Simulation summary

r²SCAN run on MgHg2S3 (Cm, no. 8) finished: average distance from S to its 4 nearest neighbors = 2.529 angstrom